Calculated properties

compound  symmetry  functional  result
Rb2U2SnTe6  C2/m  r2SCAN+rVV10  total magnetic moment per atom 0.0 Bohr magnetons per atom
Sc2Rh4GeSi  Amm2  r²SCAN  mean net atomic charge of Sc from Bader analysis 1.61 e; mean net atomic charge of Rh from Bader analysis -0.96 e; mean net atomic charge of Ge from Bader analysis 0.07 e; mean net atomic charge of Si from Bader analysis 0.53 e
Na3VSi4O11·H2O  P-1  r2SCAN+U  mean net atomic charge of Na from Bader analysis 0.90 e; mean net atomic charge of V from Bader analysis 2.03 e; mean net atomic charge of H from Bader analysis 0.62 e; mean net atomic charge of Si from Bader analysis 3.33 e; mean net atomic charge of O from Bader analysis -1.61 e
Mg30CoFeO32  P4/mmm  r2SCAN+U  Co magnetic moment -2.57 μB; Fe magnetic moment 3.45 μB